First-principles data

Cl replacing Si at the N-terminated wurtzite AlN(000-1)/C54 TiSi2(001) coincidence interface, most stable solute position, coverage one atom per 0.79 nm², 4:9 matching of surface cells, rotation 0.1°, AlN strain 2.5% and 1.9%, lattice setting a ≤ b ≤ c / DFT (r2SCAN) (remark: an idealized interface, with no sites tried inside the AlN) / smallest Cl-Ti spacing around the Cl solute 2.39 angstrom / smallest Cl-N spacing around the Cl solute 2.77 angstrom / smallest Cl-Si spacing around the Cl solute 2.87 angstrom / smallest Cl-Al spacing around the Cl solute 3.01 angstrom / q_Bader of the Cl solute -0.77 e / V_Vor(Cl solute) 20.0 Å^3